A neutral vacancy on the Si sublattice (VSi) (site 2 of 4) in MoZrSi4C6 [Pmm2, orthorhombic] (48-atom supercell, elemental reference states) was studied in r2SCAN+SOC (remark: doubtful: it includes the strain energy of another functional's geometry), where its formation enthalpy equals 5.49 eV.
SiGe4C3 [I-42m, tetragonal] was studied in GGA-PBEsol, where its heat of formation equals 0.50 eV atom⁻¹.
Neutral Mg on the Co site (MgCo) in CoRuMg2Sb2 [C2/c, monoclinic] (24-atom supercell, elemental reference states) was studied in vdW-DF-cx (remark: doubtful: it includes the strain energy of another functional's geometry), where its formation enthalpy equals 0.56 eV.
A (0001)-oriented surface of sodium bismuthide [P-3c1, trigonal] (14.4 Å thick) was studied in r2SCAN+D4, where its E_surf equals 0.30 J/m2.